First-principles data

Formula; Space group; Theory; Remark; Speed of sound (shear waves, polycrystal) [km s⁻¹]; θD from the mean sound velocity [K]
Ga2AlIr6Ca6; No. 71; PET-OMat-S (machine-learned potential); -; 2.151; 260.4
CrCoNi2; P4/mmm; PBEsol; doubtful; 3.822; 576.9